First-principles data

r2SCAN+U run on Mg4VO5 in R-3m finished: net spin moment = 0.00 μB per atom
r²SCAN run on Au3AsSe4 in Pmn21 finished: net spin moment = 0.00 μB per atom
r²SCAN run on Ca3 O7 Zr2 in Cmcm, #63 finished: net spin moment = 0.00 μB per atom
r²SCAN run on Cu4 P10 Sn1 in R3m, #160 finished: net spin moment = 0.00 μB per atom
r2SCAN+rVV10 run on rock-salt ScAs in Fm-3m, #225 finished: net spin moment = 0.00 μB per atom
r²SCAN run on alpha-CuInSe2 finished: net spin moment = 0.00 μB per atom
r²SCAN run on Co1 In2 in Fm-3m, #225 finished: net spin moment = 0.00 μB per atom
r²SCAN run on Al1 Fe8 Nb3 in P3m1, #156 (remark: the magnetic order is undecided) finished: net spin moment = 1.35 μB per atom
r2SCAN+rVV10 run on Br2 Nd2 O8 Ti3 in Pbcn, #60 (remark: 4f moments left out) finished: net spin moment = 0.00 μB per atom
r2SCAN+U+rVV10 run on Br2 Co4 Mg1 O12 Te4 in C2/c, #15 finished: net spin moment = 0.00 μB per atom
r²SCAN run on Ge3 Sr1 in I4/mmm, #139 finished: net spin moment = 0.00 μB per atom
r²SCAN run on Y2TiWO8 in I-4 finished: net spin moment = 0.00 μB per atom
r²SCAN run on K1 Nb1 S2 in P6_3/mmc, #194 finished: net spin moment = 0.00 μB per atom
r²SCAN run on Co1 Ga2 in P4/mmm, #123 (remark: the magnetic order is undecided) finished: net spin moment = 0.02 μB per atom
r²SCAN run on V3Zn in Pm-3n finished: net spin moment = 0.00 μB per atom
r2SCAN+rVV10 run on As1 Te1 Ti1 in Immm, #71 finished: net spin moment = 0.00 μB per atom